## tetragonal Pt₈Ir(100) (I4/mmm), 8.3-Å-thick slab
optB88-vdW results
work function: 5.63 eV

## monoclinic Al₃Ga₅N₆P₂ (Cm)
HSE06 hybrid DFT results
density of states within about 0.4 eV of the Fermi level: 0.008 states/eV per atom

## tetragonal ZnTi (P4/mmm)
MS-B86bl results
density of states within about 0.2 eV of the Fermi level: 1.003 states/eV per atom
mean Fermi velocity: 3.133 10⁵ m/s

## InAs (P42/mnm), (001) surface, 6.5 Å film
PBEsol+D3(BJ) results
ionization energy: 4.81 eV
lab value: InAs (F-43m): ionisation energy = 5.3 eV (photoemission threshold)